intermetallic SrGa6 (space group P4/mmm) by rSCAN -> calculated band gap 0.0 eV
Zn2Lu2AlGaSe2Te6 (space group P1) by GAM -> calculated band gap 0.8 eV
intermetallic MnIr3 (space group I4/mmm), neutral iridium on the manganese site (IrMn), 32-atom supercell by PBEsol -> density of states within about 0.4 eV of the Fermi level 0.913 states/eV per atom, spin polarisation near the Fermi level 2.76 %, net spin moment of the cell 1.475 μB, largest spin moment on one atom 2.519 μB
yttrium zirconium nitride (Y2ZrN3) (space group I4/mmm), neutral oxygen interstitial (O_i), 30-atom supercell, elemental reference states by HSE06 (remark: doubtful: it includes the strain energy of another functional's geometry) -> formation energy -1.5 eV